First-principles data

Within rSCAN, a (110)-oriented surface of B1 lead(II) selenide (8.8 Å thick film) is found to have an ionization potential of 4.95 eV.
An isolated sheet of 3R-MoSSe (R3m, No. 160) (4-layer) was studied in PBE+D3(BJ), where its cleavage energy Ecl equals 0.66 J m⁻².
Within DFT (PBE), a (010)-oriented surface of monoclinic ordered Cd₀.₂₅Hg₀.₂₅Zn₀.₅S (Cm, No. 8) (7.9 Å thick film) is found to have a CBM depth below vacuum of 3.72 eV.
Within r2SCAN meta-GGA, monoclinic ordered W₀.₁₂₅Mo₀.₈₇₅N (Cm, No. 8) is found to have an a-axis lattice constant of 10.04 Å, a b-axis length of 5.729 Å and a lattice constant c of 5.634 Å.
Within DFT (PBEsol), a (001) surface slab of FeNi (t_film ≈ 9 Å, surface ∥ parent {10-10}_hex, Ru replacing the outermost Fe) is found to have a mean nearest-neighbour distance of 2.477 Å, a vertical distance between the top and bottom atoms of 7.260 Å and a nearest-neighbour distance from a substitution site to the rest of the slab of 2.485 Å.
orthorhombic Al₂YLaO₆ (Imm2, No. 44) was studied in HSE03, where its computed widest gap in the density of states around EF equals 5.496 eV and its computed highest occupied to lowest unoccupied eigenvalue gap equals 5.496 eV.
K3NaIn4Te8 (P422) was studied in r2SCAN meta-GGA, where its electron effective mass equals 0.28 m0.
Within r2SCAN meta-GGA, a (10-10)-oriented surface of C14 Laves phase Co₂Ta (8.1 Å thick film) is found to have a mean nearest-neighbour distance of 2.414 Å, a slab thickness between the outermost nuclei of 6.890 Å and a shortest interatomic contact of 2.218 Å.
A (110)-oriented surface of zincblende Si₀.₅Ge₀.₅ (F-43m, No. 216) (d_slab = 21.8 Å, hydrogen termination) was studied in r2SCAN meta-GGA, where its ionization potential equals 4.58 eV.
Within DFT (PBE), a (100) surface slab of vanadium(IV) oxide (VO₂) (ca. 9 Å thick) is found to have an E_vac − EF of 5.83 eV.
Within DFT (PBE), neutral Ga on the P site in rhombohedral ordered Ga₀.₅Al₀.₅P₀.₅Sb₀.₅ (R3m, No. 160) (28 atoms per supercell) is found to have an avg. 1NN radial relaxation around the defect (+ outward, − inward) of 0.043 Å and a greatest distance moved by any host atom of 0.109 Å.
A neutral Zr-site vacancy in tetragonal ZrHf₂CN₂ (I4/mmm, No. 139) (30 atoms per supercell) was studied in DFT (PBEsol), where its near-Fermi-level density of states (DOS, window half-width ≈ 0.4 eV) equals 0.255 states/eV per atom.
Within r2SCAN meta-GGA, the (110) surface of rock-salt SrS (Fm-3m) (12.7 Å film) is found to have an ionization potential of 4.28 eV.
rhombohedral sodium yttrium tetrafluoride (NaYF₄) (R-3m, No. 166) was studied in DFT-LDA, where its atomic volume equals 12.8 A^3/atom.
Within DFT (PBE), the (001) surface of Ta2NbC3 (Immm) (14.1 Å film) is found to have a near-Fermi-level density of states (DOS, window half-width ≈ 0.2 eV) of 0.405 states/eV per atom.
tetragonal scheelite bismuth orthovanadate was studied in DFT (PBEsol), where its heat of formation equals -1.97 eV per atom.
Pb substituting for Zr in HfZr2N3 (P-3m1) (1 in 8) was studied in PET-OMat-S (machine-learned potential), where its substitution energy E_sub equals 6.45 eV.
Neutral Sn on the Si site (next to 4 Si) in cubic ordered Sn₀.₁₂₅Si₀.₈₇₅ (P-43m, No. 215) (32 atoms per supercell) was studied in r2SCAN meta-GGA, where its avg. 1NN radial relaxation around the defect (+ outward, − inward) equals 0.177 Å and its greatest distance moved by any host atom equals 0.177 Å.
Within r2SCAN meta-GGA, tetragonal VTaAlScO₈ (I-4, No. 82) is found to have a heat of formation of -2.98 eV per atom.
monoclinic ZnCd₄MgSe₆ (Pm, No. 6) was studied in DFT-LDA, where its reciprocal of the direction-averaged inverse hole effective mass equals 0.206 m0.
A (11-20)-oriented surface of rhombohedral ordered Ga₀.₈Al₀.₂P (R3m, No. 160) (5.7 Å thick film) was studied in MACE-MPA-0 (machine-learned potential), where its surface formation energy equals 0.76 J m⁻².
Within MS2, tetragonal ordered Cs₀.₂₅K₀.₂₅Rb₀.₅I₀.₅Br₀.₅ (I-4m2, No. 119) (remark: doubtful: it includes the strain energy of another functional's geometry) is found to have an energy relative to the composition-weighted average of CsRb₃I₂Br₂ and CsK₃I₂Br₂ in their I4/mmm forms of 3.137 meV/atom.
L12 Au₃Ag (Pm-3m, No. 221) was studied in PW91 (remark: doubtful: it includes the strain energy of another functional's geometry), where its alloy formation energy referenced to the Fm-3m phases of gold and silver equals -47.07 meV/atom.
Within PBE+U+D3(BJ), a (10-10)-oriented surface of trigonal ordered CuIn₀.₅Al₀.₅O₂ (P-3m1, No. 164) (13.5 Å thick film) (remark: doubtful: it includes the strain energy of another functional's geometry) is found to have a surface formation energy of 0.74 J m⁻².